{"compound": "Cs₂ThI₅Cl", "space_group": "I4mm", "method": "r2SCAN+rVV10", "density [g/cm³]": 4.74}